Computed values

Q: What does a collision-limit estimate on ωB97M-V//PBE0-D3(BJ) with Lindemann falloff give for the gas-phase reaction SiCl3I → SiCl3 + I (remark: not checked against measurements)?
A: The log10 of an upper bound on the rate constant in s⁻¹ at 300 °C, in 100 Pa of N2 is -11.4.

Q: What does a collision-limit estimate on CCSD(T)//PBE0-D3(BJ) with Lindemann falloff give for the gas-phase reaction CH2CCCCH2 → CH2CCCCH + H (remark: not checked against measurements)?
A: The log10 of an upper bound on the rate constant in s⁻¹ at 300 °C, in 100 Pa of N2 is -13.6.

Task: estimate the a collision-limit estimate on CCSD(T)//PBE0-D3(BJ) with Lindemann falloff result for the gas-phase reaction CoCp(CO)2 → CoCp(CO) + CO (remark: not checked against measurements; a large T1 diagnostic; the products need a change of spin).
Answer: log10 of an upper bound on the rate constant in s⁻¹ at 300 °C, in 100 Pa of N2 2.2

Task: estimate the a collision-limit estimate on PBE0-D3(BJ) with Lindemann falloff result for the gas-phase reaction Ru(cod)(CO)3 → Ru(CO)3 + cod (cod: 1,5-cyclooctadiene) (remark: not checked against measurements).
Answer: log10 of an upper bound on the rate constant in s⁻¹ at 300 °C, in 100 Pa of N2 -1.5

Task: estimate the a collision-limit estimate on ωB97M-V//PBE0-D3(BJ) with Lindemann falloff result for the gas-phase reaction cyclo[C(CH(CH3)2)CH2CH2C(CH3)CHCH] → cyclo[C(CH3)CH2CH2C(CHCH3)CHCH] + CH3 (remark: not checked against measurements).
Answer: log10 of an upper bound on the rate constant in s⁻¹ at 300 °C, in 100 Pa of N2 -6.5

Q: What does a collision-limit estimate on ωB97M(2)//PBE0-D3(BJ) with Lindemann falloff give for the gas-phase reaction Co(CH2CHCH2)(CO)3 → Co(CO)3 + CH2CHCH2 (remark: not checked against measurements; far from the other functionals)?
A: The log10 of an upper bound on the rate constant in s⁻¹ at 300 °C, in 100 Pa of N2 is -14.8.

Task: estimate the a collision-limit estimate on CCSD(T)//PBE0-D3(BJ) with Lindemann falloff result for the gas-phase reaction RuOF → RuO + F (remark: not checked against measurements; the program warned about an electronic state; a ground state's spin is unsure; a large T1 diagnostic; spin-orbit coupling is treated only roughly; the products need a change of spin).
Answer: log10 of an upper bound on the rate constant in s⁻¹ at 300 °C, in 100 Pa of N2 -32.4

Task: estimate the a collision-limit estimate on CCSD(T)//PBE0-D3(BJ) with Lindemann falloff result for the gas-phase reaction MoO2(acac)2 → MoO(acac)2 + O (acac: acetylacetonate) (remark: not checked against measurements; a ground state's spin is unsure; the products need a change of spin).
Answer: log10 of an upper bound on the rate constant in s⁻¹ at 300 °C, in 100 Pa of N2 -30.8